NH2 adsorbed on bare InP(110), coverage 0.68 per nm², intact by r2SCAN+rVV10 (remark: this method missed its lab check) => adsorbate binding energy E_b (more negative = stronger binding) -1.69 eV